[ωB97M-V/SMD//B3LYP-D4 with no outer waters] Cu(CN)2(H2O)⁻ (aq), T-shaped, singlet, ligand bound by 2 C; ligand, in any protonation state: cyanide: WBI(Cu–C_ligand) = 0.41